Simulation summary

Q: What does rev-vdW-DF2 give for the band of the symmetric Si-C stretch of CH3 bonded to Si (mixed with the symmetric Si-O stretch of O bonded to two Si; one mode per cell) at the reacting site before the step O-SiMe3* + SiH2Cl2 → O-SiH2Cl* + SiMe3Cl (earlier: SiMe3(NMe2) binds at O-H and loses NMe2 as HNMe2) on α-cristobalite SiO2(101) with 4.9 single silanols per nm² (1.6 nm² cell) (remark: not checked against measurements; less sure, as it couples to atoms that were held)?
A: The IR intensity per cell with the field normal to the surface is 5.1 km/mol.

Q: What does r²SCAN with half a core hole give for the mean spectrum of 8 random O atoms in amorphous Ga-Zn oxide (Ga:Zn = 2:1) (defect-free, quenched sample 1, 1 eV broadening, energy scale calibrated to ZnO's measured peak) (remark: such values missed their lab check; a learned potential made the glass)?
A: The rising-edge energy at 0.25 Mb in the O K-edge absorption spectrum is 532.84 eV, the normalized first moment of the O K-edge XAS spectrum over 528–548 eV is 539.25 eV and the O K-edge NEXAFS peak energy (sole peak) is 537.5 eV.

Task: estimate the r²SCAN+rVV10 result for a loss peak (mostly the O-H stretch of hydrogen-bonded OH bonded to Al and In) in the infrared difference spectrum (after less before, reacting groups only, field normal to the surface, 20 cm-1 line width) of the step O-H* + O-AlCl2* → (O)2AlCl* + HCl (earlier: AlCl3 monomer binds at O-H and loses Cl as HCl) on amorphous InGaZnO4 with 6.9 OH per nm² (1.2 nm² cell) (remark: such values missed their lab check in r2SCAN+rVV10; one small patch, and a learned potential made the glass; other bonds also changed, which the equation doesn't show; the product may have lower forms).
Answer: harmonic frequency 3058 cm-1

Task: estimate the LAK on r²SCAN geometries result for a Zn atom (bonded to 4 O; 3.45 Å from the defect) at an O vacancy holding one H (charge +1; as H on metal; the missing O was bonded to 1 Ga and 3 Zn; nearest metals Ga at 1.8 Å, Zn at 2.3 Å, Zn at 2.4 Å, Zn at 2.5 Å and Zn at 3.6 Å) in amorphous Ga-Zn oxide (Ga:Zn = 1:2) (remark: such values missed their lab check; a learned potential made the glass).
Answer: ⁶⁷Zn NQCC (C_Q) 3.7 MHz

Q: What does r²SCAN+rVV10 give for a 3-atom Au cluster on W(110), with half a layer of O in threefold hollows (2×1) (lowest form found, unreacted with the surface) (remark: this method missed its lab check)?
A: The per-atom dissociation energy of the supported cluster into isolated adatoms is 0.15 eV, the energy cost of splitting off one atom as an isolated adatom is 0.29 eV, the E_form per atom (vs. bulk metal) is 0.18 eV and the Eb = (E_slab + n E_atom − E_cluster/slab)/n is 3.64 eV.

Task: estimate the HSE06 ΔSCF on r²SCAN+rVV10 geometries result for a surface Zn atom (bonded to 4 O; 1.1 Å below the adsorbate-free surface's top heavy atom; one of 3 alike) beside reacted AlCl3 (split into AlCl2 (on O and Zn) and Cl (on Zn)) on hydroxylated wurtzite ZnO(0001) (5.6 bridging OH/nm²) (coverage 0.92 × 10¹⁴ cm⁻²) (remark: its lab check passed, but had no case like this; the slab has an unscreened polarization field; the slab's own field lowers the top's lines by roughly 0.2 eV against the substrate's; other products may be lower).
Answer: Zn 2p3/2 core-level shift with respect to the substrate line 0.50 eV

Q: What does r²SCAN+rVV10 give for a freestanding HfO2 membrane with (111) faces and 5 cation layers, derived from the monoclinic P21/c polymorph (each surface carrying 3 added HCl per 49 Å²) (remark: not checked against measurements; sensitive to the arrangement of H)?
A: The absolute value of the vacuum-level discontinuity across the film is 0.00 eV and the IP − IP_bare (each from the bulk valence band edge and averaged over both faces) is 1.70 eV.

Q: What does rev-vdW-DF2 give for monolayer H-MoTe2 on a polar monolayer of CuBiP2S6 (√3×√3 on 1×1 cells, rotated by 30°, the polar layer strained to fit, the polar layer's dipole towards H-MoTe2, which lies on its side with the Cu) (remark: not checked against measurements)?
A: The absolute VBM position (referenced to the vacuum above) is -5.095 eV and the vacuum-aligned CBM (top-side vacuum reference) is -3.945 eV.

Task: estimate the ωB97M-V//ωB97X-D3(BJ) result for LaCl3⁻ formation from gaseous LaCl3(CO) by electron-induced dipolar dissociation with loss of CO⁺ (remark: not checked against measurements).
Answer: thermochemical threshold at 0 K 13.32 eV

Q: What does HSE06 on r²SCAN geometries give for an O atom (bonded to 1 Ga and 2 Zn; 2.13 Å from the defect) at an O vacancy (charge +2; the missing O was bonded to 2 Ga and 2 Zn; nearest metals Zn at 2.1 Å, Ga at 2.5 Å, Zn at 2.5 Å, Ga at 3.3 Å and Ga at 3.3 Å) in a-InGaZnO (In:Ga:Zn = 1:3:6) (remark: such values missed their lab check; a learned potential made the glass; includes a lasting rearrangement of the glass)?
A: The ¹⁷O QCC (C_Q) is -4.08 MHz.

Q: What does optB88-vdW//rev-vdW-DF2 give for H abstraction, Mo((CH3)3CN)2(N(CH3)2)2(ads) → Mo(CH3C(CH2)(CH3)N)((CH3)3CN)(N(CH3)2)2(ads) + H(ads), on Mo(321) with 16.2 B atoms/nm² preadsorbed (cell cross-section 1.67 nm^2) (remark: the same calculation in rev-vdW-DF2 missed its lab check on clean surfaces' barriers; the barrier may be far too high, as the path may not begin at the reactant's lowest pose; the clean surface was searched harder than the layer)?
A: The ETS(covered) − ETS(clean), both relative to the gas phase is 1.16 eV.

Task: estimate the RPBE on r²SCAN+rVV10 geometries result for a shorted capacitor of tetragonal (P4mm) BaTiO3 (001) between Ru(0001) electrodes (11 cation planes thick, ending in BaO, hcp Ru strained to fit the film, single domain) (remark: the same calculation in HSE06 missed its lab check; an interface reacted).
Answer: electron barrier Φe at the interface with negative bound polarization charge 0.50 eV, electron barrier Φe at the interface with positive bound polarization charge 0.60 eV, hole Schottky barrier height with polarization pointing away from the interface 1.41 eV and hole barrier Φh at the interface with positive bound polarization charge 1.31 eV

Q: What does r²SCAN-D4/SMD//B3LYP-D4 give for the aqueous oxidation of the Si-Si bond of SiF3-SiH2OH (a cluster model of silicon) by HO2⁻ (3 further explicit waters, etchant at 1 mol/L, multistep oxidation) (remark: this method missed its lab check)?
A: The G(reactant complex) − G(separated reactants) at 25 °C is -27.6 kJ mol⁻¹, the ΔG(separated reactants → TS1) for Si-O formation with 3 H transfers at 25 °C is -24.3 kJ mol⁻¹, the ΔG of the adduct intermediate with respect to the separate reactants at 25 °C is -65.0 kJ mol⁻¹, the ΔG‡ of TS2 measured from the separated reactants at 25 °C (Si–O formation with Si–Si and O–O scission and 3 H transfers) is -71.8 kJ mol⁻¹ and the ΔG of the product complex vs. separated reactants (25 °C) is -640.5 kJ mol⁻¹.

Task: estimate the RPBE//rev-vdW-DF2 result for the reaction Ru(PhEt)(chd)* → Ru(cyclo[CH2CHCHCHCHCH])(PhEt)* + H* on Ru(10-15) precovered with 5.9 CO per nm² (1.69 nm² cell, PhEt: ethylbenzene, chd: 1,3-cyclohexadiene).
Answer: apparent activation energy relative to the gas-phase reactant 1.21 eV and ETS(covered) − ETS(clean), both relative to the gas phase 3.20 eV

Q: What does harmonic transition-state theory on optB88-vdW//rev-vdW-DF2 give for the splitting of adsorbed HfF4 into adsorbed HfF3 and one fluorine adatom on the silicon-terminated (210) face of HfSi (axis lengths b < c < a) (remark: the same calculation in rev-vdW-DF2 missed its lab check on barriers)?
A: The log10 of the forward rate coefficient in s⁻¹ at 200 °C is 4.7, the log10 of the forward rate coefficient in s⁻¹ at 300 °C is 6.3, the log10 of the forward rate coefficient in s⁻¹ at 400 °C is 7.3, the log10 of the reverse rate constant in s⁻¹ at 300 °C, per site at unit coverages is 9.1 and the common logarithm of the reaction probability per molecule striking the surface from the gas at 300 °C is 0.0.

Q: What does HSE06 on r²SCAN geometries give for a Ga atom (bonded to 5 O at 1.82 to 2.03 Å) in a-In-Ga-O (cation ratio In:Ga = 1:5) (pristine structure from quench run 5) (remark: such values missed their lab check; a learned potential made the glass)?
A: The nuclear quadrupole coupling constant C_Q of ⁷¹Ga is -12.6 MHz.